Calculated properties

| crystal | space group | system | theory | result |
|---|---|---|---|---|
| BaLa$_2$O$_4$ | Fd$\bar{3}$m, no. 227 | - | r2SCAN | largest eigenvalue of κ$_{lat}$ (r2SCAN, phonon BTE, T = 600 K) 3.50 W/(m K) |
| Sr$_4$CaO$_5$ | R$\bar{3}$m, no. 166 | temperature: 600 | r2SCAN | largest eigenvalue of κ$_{lat}$ (r2SCAN, phonon BTE, T = 600 K) 3.60 W/(m K); mean κ$_{lat}$ at 600 K with no phonon–isotope scattering (r2SCAN phonon BTE) 3.50 W/(m K); four-phonon scattering fraction for heat-carrying modes at 600 K from the Boltzmann transport equation with r2SCAN 14.5 %; r2SCAN BTE mean free path Λ$_{50}$ at 50% thermal conductivity accumulation at 600 K 18.7 nm; a-axis lattice thermal conductivity at 600 K (r2SCAN, phonon BTE) 3.60 W/(m K); b-axis lattice thermal conductivity at 600 K from the Boltzmann transport equation with r2SCAN 3.60 W/(m K) |
| MgSc2O4 | Fd-3m | - | r2SCAN | largest eigenvalue of κ$_{lat}$ (r2SCAN, phonon BTE, T = 600 K) 10.25 W/(m K) |
| LaYO$_2$(O$_2$) | Cm, no. 8 | - | r2SCAN | largest eigenvalue of κ$_{lat}$ (r2SCAN, phonon BTE, T = 600 K) 4.48 W/(m K) |
| Y$_3$ScO$_6$ | R$\bar{3}$, no. 148 | - | r2SCAN | largest eigenvalue of κ$_{lat}$ (r2SCAN, phonon BTE, T = 600 K) 6.17 W/(m K) |
| ZrSi2O6 | C2/c | - | r2SCAN | largest eigenvalue of κ$_{lat}$ (r2SCAN, phonon BTE, T = 600 K) 5.98 W/(m K) |
| normal spinel MgAl$_2$O$_4$ | - | temperature: 600 | r2SCAN | largest eigenvalue of κ$_{lat}$ (r2SCAN, phonon BTE, T = 600 K) 15.42 W/(m K); mean κ$_{lat}$ at 600 K with no phonon–isotope scattering (r2SCAN phonon BTE) 15.52 W/(m K); four-phonon scattering fraction for heat-carrying modes at 600 K from the Boltzmann transport equation with r2SCAN 6.0 %; r2SCAN BTE mean free path Λ$_{50}$ at 50% thermal conductivity accumulation at 600 K 26.8 nm; a-axis lattice thermal conductivity at 600 K (r2SCAN, phonon BTE) 15.42 W/(m K); b-axis lattice thermal conductivity at 600 K from the Boltzmann transport equation with r2SCAN 15.42 W/(m K) |
| SrSc2O4 | Cmcm | - | r2SCAN | largest eigenvalue of κ$_{lat}$ (r2SCAN, phonon BTE, T = 600 K) 5.46 W/(m K) |
| CaHfO3 | R3c | - | r2SCAN | largest eigenvalue of κ$_{lat}$ (r2SCAN, phonon BTE, T = 600 K) 4.16 W/(m K) |
| Y$_4$Al$_4$O$_{11}$ | P1, no. 1 | - | r2SCAN | largest eigenvalue of κ$_{lat}$ (r2SCAN, phonon BTE, T = 600 K) 5.25 W/(m K) |